DFT results

formula, system, method, remark, Zn 1s BE shift (initial state only) vs. mean Zn BE of the defect-free film [eV], change in the atom's initial-state Zn 1s binding energy on introducing the defect [eV]
amorphous InGaZnO4 of low density (4.75 g/cm³), "Zn atom (bonded to 4 O; 2.31 Å from the defect) at an O vacancy holding one H (charge -1; as H on metal; the missing O was bonded to 1 In and 2 Ga; nearest metals Ga at 1.6 Å, Ga at 1.8 Å, In at 2.3 Å, Zn at 3.2 Å and Zn at 3.2 Å)", r2SCAN meta-GGA, "not checked against measurements; a learned potential made the glass; metals trap two of the electrons, and in HSE06 such forms are almost never as stable as charge +1; without the cell's charged background, about 0.2 eV higher per unit of positive charge; with the core hole its sign may differ", 0.13, -0.09